First-principles data

We ran r2SCAN on a Ga atom (bonded to 5 O; 3.98 Å from the defect) at an O vacancy (charge +2; the missing O was bonded to 3 Ga; nearest metals Ga at 2.5 Å, Ga at 3.3 Å, Zn at 3.3 Å, Zn at 3.4 Å and Ga at 3.5 Å) in amorphous Ga-Zn oxide (Ga:Zn = 2:1) (remark: not checked against measurements; a learned potential made the glass; includes a lasting rearrangement of the glass; without the cell's charged background, about 0.2 eV higher per unit of positive charge; with the core hole its sign may differ) and found that its initial-state ΔBE(Ga 1s) vs. the Ga mean in the defect-free film is -0.61 eV and its change in the atom's initial-state Ga 1s binding energy on introducing the defect is -0.12 eV.
When a Ga atom (bonded to 4 O; 3.13 Å from the defect) at an O vacancy (charge 0; the missing O was bonded to 1 In, 1 Ga and 2 Zn; nearest metals Ga at 1.6 Å, In at 1.6 Å, Zn at 2.7 Å, Zn at 2.9 Å and Ga at 3.1 Å) in In-Ga-Zn oxide (amorphous, 1:1:2 metal atomic ratio) is calculated with r2SCAN (remark: not checked against measurements; a learned potential made the glass; with the core hole its sign may differ), the initial-state ΔBE(Ga 1s) vs. the Ga mean in the defect-free film is 0.11 eV and the change in the atom's initial-state Ga 1s binding energy on introducing the defect is -0.13 eV.
When a Ga atom (neighbours O at 1.82, 1.84, 1.85 and 1.86 Å; nearest metal Ga at 2.80 Å; 2.42 Å from the defect) at interstitial H (charge +1; as a hydroxyl; nearest metals Ga at 2.4 Å, Zn at 2.6 Å, Ga at 2.7 Å, Zn at 2.9 Å and Ga at 3.1 Å) in amorphous ternary oxide containing gallium and zinc in a mole ratio of 1 to 1 is calculated with r2SCAN (remark: not checked against measurements; a learned potential made the glass; without the cell's charged background, about 0.2 eV higher per unit of positive charge; with the core hole its sign may differ), the initial-state ΔBE(Ga 1s) vs. the Ga mean in the defect-free film is -0.01 eV and the change in the atom's initial-state Ga 1s binding energy on introducing the defect is 0.35 eV.
We ran r2SCAN on a Ga atom (bonded to 5 O; to 4 O without the defect; 3.58 Å from the defect) at an O vacancy (charge +2; the missing O was bonded to 1 Ga and 2 Zn; nearest metals Zn at 1.7 Å, Ga at 2.6 Å, Zn at 3.1 Å, Zn at 3.2 Å and Ga at 3.3 Å) in amorphous ternary oxide containing gallium and zinc in a mole ratio of 1 to 2 (remark: not checked against measurements; a learned potential made the glass; without the cell's charged background, about 0.2 eV higher per unit of positive charge; with the core hole its sign may differ) and found that its initial-state ΔBE(Ga 1s) vs. the Ga mean in the defect-free film is 0.07 eV and its change in the atom's initial-state Ga 1s binding energy on introducing the defect is -0.10 eV.